Task: estimate the DD-RSH-CAM result for Ga on Cd's site in Mg3CdTe4 (P-43m) (an ordered alloy) (remark: a charge may not be stable; this method missed its lab check on levels).
Answer: emission width at 300 K (hole capture at charge 0) 0.39 eV